## BaCaZnBiAs (Cmc2₁)
WC results
remark: doubtful: it includes the strain energy of another functional's geometry
ΔH_mix relative to BaCaZnBi₂ (Cmc21) and BaCaZnAs₂ (Cmc21): 20.39 meV atom⁻¹